Simulation summary

FeCo3Ni4B4 in Amm2; LAK (remark: doubtful: it includes the strain energy of another functional's geometry); excess enthalpy over a mechanical mixture of Fmmm FeNiB and Fmmm CoNiB -13.42 meV/atom